First-principles data

r2SCAN+D3(BJ) predicts that Al1 As1 In2 P2 [Cm] (remark: doubtful: it includes the strain energy of another functional's geometry) has an enthalpy of mixing ΔH$_{mix}$ from the Cm end members In$_{3}$P$_{2}$As and Al$_{3}$P$_{2}$As of 14.85 meV per atom. r2SCAN+D3(BJ) predicts that Al5 As2 In1 P4 [Cm] (remark: doubtful: it includes the strain energy of another functional's geometry) has an enthalpy of mixing ΔH$_{mix}$ from the Cm end members In$_{3}$P$_{2}$As and Al$_{3}$P$_{2}$As of 18.64 meV per atom. PBE+D3(BJ) gives Al2 As1 In1 P2 [Cm] (remark: doubtful: it includes the strain energy of another functional's geometry) an enthalpy of mixing ΔH$_{mix}$ from the Cm end members In$_{3}$P$_{2}$As and Al$_{3}$P$_{2}$As of 13.76 meV per atom.